Calculated properties

compound	system	method	remark	core-level Cu 2p3/2 binding energy (from the Fermi level, calibrated to one measured line) [eV]	core-level Cu 2p3/2 binding-energy shift (relative to the substrate's own line) [eV]
clean (110) surface of copper	surface Cu atom (bonded to 11 Cu, and to Mo of the adsorbate; 1.1 Å below the adsorbate-free surface's top heavy atom) beside the adsorbed product of the step MoCl5 → MoCl4* + Cl*, coverage 0.93 per nm²	PBEsol ΔSCF on r2SCAN+rVV10 geometries	its lab check passed, but had no case like this; the product may have lower forms	932.69	-0.12